Relaxed structures from a DFT study of the gas-phase protolysis Ta(NH2)3Cl2 + NH3 → Ta(NH2)4Cl + HCl

They can include metastable forms and fragments. Learned potentials proposed many of the starting structures.

A free molecule (1 Cl, 8 H, 4 N and 1 Ta atoms, singlet), relaxed in ωB97X-D3(BJ):
14
pbc="F F F"
Ta -0.255 -0.121 -0.059
Cl -2.288 -0.854 -1.144
N -1.038 1.696 -0.304
H -1.896 1.864 -0.81
H -0.55 2.553 -0.093
N 1.509 0.7 0.372
H 1.945 0.613 1.279
H 2.091 1.25 -0.245
N -0.527 -0.926 1.713
H -0.299 -1.883 1.946
H -1.064 -0.5 2.457
N 0.626 -1.289 -1.414
H 1.625 -1.349 -1.541
H 0.122 -1.753 -2.156

The reactants' complex (2 Cl, 9 H, 4 N and 1 Ta atoms, singlet), relaxed in ωB97X-D3(BJ):
16
pbc="F F F"
Ta 0.084 -0.21 -0.407
Cl -1.894 -0.446 -1.802
Cl 0.972 1.329 -2.057
N -0.735 -0.76 1.321
H -1.105 -0.195 2.07
H -0.83 -1.74 1.547
N 1.765 0.27 0.54
H 2.528 0.785 0.122
H 1.964 0.02 1.498
N 0.617 -1.997 -1.024
H 0.049 -2.555 -1.647
H 1.51 -2.43 -0.841
N -1.095 1.759 0.141
H -2.056 1.542 0.384
H -1.101 2.304 -0.717
H -0.673 2.323 0.871
